With HSE06@PBE, we obtain for Cs$_2$PdF$_6$ (space group Fm$\bar{3}$m) (-1% uniaxial strain along [111]) a calculated VBM–CBM gap of 4.49 eV. Calculations on C14 Laves phase TiFe$_2$ (-1.6% biaxial strain in the (0001) plane) with RPBE (remark: doubtful) yield a net magnetization of 0.93 Bohr magnetons per atom. With DFT (r2SCAN), we obtain for YAlO3 (space group Imma) (remark: doubtful: it includes the strain energy of another functional's geometry) a total-energy difference E − E_R$\bar{3}$c of -1.32 meV atom⁻¹. With GFN1-xTB (tight binding), we obtain for Ge$_3$Si$_5$ (space group R3m) a V/N of 22.8 Å³/atom. With GFN1-xTB (tight binding), we obtain for WSeS (space group P$\bar{3}$m1) (+2.4% uniaxial strain along [1-100]) a V/N of 18.2 Å³/atom. Calculations on Sb$_6$TeSe$_5$ (space group P3m1) with hybrid DFT (HSE06) (remark: doubtful: the step to a band edge, which was taken from another method's bands, may not hold here) yield a calculated VBM–CBM gap of 0.27 eV. Calculations on MnFeAs$_2$O$_7$ (space group C2) with DFT (r2SCAN) yield a net magnetization of 0.00 Bohr magnetons per atom. Calculations on ordered HgS₀.₂₅Se₀.₂₅Te₀.₅ (space group Cm, No. 8) with Stillinger-Weber (force field) yield a frequency of the lowest Γ-point optical mode (negative values denote imaginary frequencies) of 41.70 1/cm.